* Ti3Ni2Rh (P2/m): r²SCAN imaginary dielectric function ε<sub>2</sub> (interband only) at 0.5 eV 80, imaginary dielectric function ε<sub>2</sub> (interband only) at 0.75 eV 53, imaginary dielectric function ε<sub>2</sub> (interband only) at 1 eV 37, imaginary dielectric function ε<sub>2</sub> (interband only) at 1.25 eV 31, imaginary dielectric function ε<sub>2</sub> (interband only) at 1.5 eV 24, imaginary dielectric function ε<sub>2</sub> (interband only) at 2 eV 17
* Gd2W3O12 (Pbcn): r²SCAN m*<sub>DOS</sub> (electrons) 4.5 m₀, effective density of states in the conduction band at 300 K 2.4e+20 cm⁻³, energy of the next same-spin conduction band above the lowest conduction band 0.00 eV, hole eff. mass 30 m₀, hole density-of-states effective mass 16 m₀, hole effective density of states (Nv) at 300 K 1.6e+21 cm⁻³
* WMnNi<sub>14</sub> (P4/mmm): r²SCAN saturation magnetization 0.74 T, spin polarization at the Fermi level -63 %
* BiMnCrO<sub>6</sub> (P4<sub>2</sub>nm): r2SCAN+U unsigned on-site spin magnetic moment (Mn, w/ SOC) 2.58 μB, unsigned on-site spin magnetic moment (Cr, w/ SOC) 2.37 μB
* PrPtSn (P-62m): r²SCAN tin electric field gradient (V<sub>zz</sub>) 8.26 ×10²¹ V/m², (V<sub>xx</sub> − V<sub>yy</sub>)/V<sub>zz</sub> at the Sn site 0.21
* Y<sub>2</sub>Cu<sub>3</sub>Sn<sub>6</sub> (I4mm): r²SCAN partial DOS of Y 4d states at E<sub>F</sub> per eV and Y atom 0.42, partial DOS of Cu 3d states at E<sub>F</sub> per eV and Cu atom 0.078, partial DOS of Sn 5s states at E<sub>F</sub> per eV and Sn atom 0.039, partial DOS of Sn 5p states at E<sub>F</sub> per eV and Sn atom 0.27
* BaAuZn (P6<sub>3</sub>/mmc): r²SCAN imaginary dielectric function ε<sub>2</sub> (interband only) at 3 eV 4.2, imaginary dielectric function ε<sub>2</sub> (interband only) at 5 eV 5.6
* CrNb<sub>3</sub>Se<sub>6</sub> (P6<sub>3</sub>22): r²SCAN saturation magnetization 0.17 T, spin polarization at the Fermi level 86 %
* NiAuGa<sub>2</sub>Te<sub>4</sub> (I-4): r2SCAN+rVV10 formation energy -0.21 eV atom⁻¹
* La<sub>3</sub>Sb<sub>2</sub>S (P-3m1): r2SCAN+rVV10 calculated SOC-corrected band gap 0.00 eV
* Rb<sub>4</sub>Cu<sub>2</sub>BiAs (Amm2): r2SCAN+rVV10 hull distance 35 meV atom⁻¹, E<sub>coh</sub> 2.50 eV atom⁻¹, mass density 4.66 g cm⁻³, formation enthalpy with spin-orbit coupling -0.344 eV atom⁻¹
* InVTe<sub>3</sub> (P2<sub>1</sub>/m): r2SCAN+rVV10 energy separation to the next valence band of the same spin 0.08 eV